{"formula": "CrS2", "sg": "P-3m1, no. 164", "xc": "r2SCAN+rVV10", "net spin moment [μB/atom]": 0.71}
{"formula": "La2MoO6", "sg": "P212121, no. 19", "xc": "DFT (r2SCAN)", "net spin moment [μB/atom]": 0.00}
{"formula": "NaLi8NSe3", "sg": "Pm-3m, no. 221", "xc": "DFT (r2SCAN)", "net spin moment [μB/atom]": 0.00}
{"formula": "Ti4VBi2", "sg": "I4/mcm, no. 140", "xc": "DFT (r2SCAN)", "net spin moment [μB/atom]": 0.00}
{"formula": "HfMoSb4", "sg": "Cm, no. 8", "xc": "HSEsol", "net spin moment [μB/atom]": 0.00}
{"formula": "Mn2TiGa", "sg": "P4/mmm, no. 123", "xc": "DFT (r2SCAN)", "net spin moment [μB/atom]": 0.89}
{"formula": "TiIrSb", "sg": "P4/nmm, no. 129", "xc": "DFT (r2SCAN)", "net spin moment [μB/atom]": 0.00}
{"formula": "wurtzite-kesterite Cu2ZnSiS4", "xc": "hybrid DFT (HSE06)", "net spin moment [μB/atom]": 0.00}